HSE06-D3(BJ)//r2SCAN+rVV10 gives the reaction Hf(CH3COO)* + CH3COOH(g) → Hf(CH3COO)2* + H* (on O) at a top Hf atom (originally bonded to 6 O) on bare monoclinic HfO2(-111) (1.31 nm² cell) (remark: not checked against measurements; a state may be metastable) a reaction energy of ligand uptake of -2.11 eV.